Simulation summary

compound; space group; system; functional; result
RbMnO2; P21/m; -; r²SCAN+rVV10; "crystallographic density Dx 4.71 g/cc; cohesive energy 4.46 eV/atom"
Cu2Mg3S4; R-3m; -; hybrid DFT (HSE06); theoretical E_gap 2.84 eV
F5Mn2; C2/m; -; r²SCAN+U; cell volume per atom 13.3 Å³ per atom
BiCuHgOSe2; P21/m; -; r²SCAN+rVV10; net spin moment 0.00 μB/atom
B2Ni4Sc; P42/mnm; double counting: fixed, kelvin: 600; PBEsol+DMFT at 600 K with a fixed double counting; magnetic-ion contribution to the states at the poorer edge of the DMFT gap (0 if there is no gap or a wide band sets it) 0.0 %
LiCrGeO4; P-4m2; -; hybrid DFT (HSE06); theoretical E_gap 4.35 eV
AlClSe; Pnnm; -; hybrid DFT (HSE06); theoretical direct band gap 4.76 eV
Cl6CsMoV; P3m1; -; r²SCAN+U+rVV10; formation enthalpy -1.61 eV/atom
scheelite-type potassium pertechnetate; I41/a; -; DD-r²SCANH with spin-orbit coupling; theoretical E_gap 6.76 eV
Cl4FInK2; P4/mmm; -; r²SCAN+rVV10; cell volume per atom 26.9 Å³ per atom
BiCsO2; C2/c; -; DFT (r2SCAN); formation enthalpy -1.45 eV/atom
sodium cyanide (NaCN); Imm2; -; DFT (r2SCAN); cell volume per atom 15.9 Å³ per atom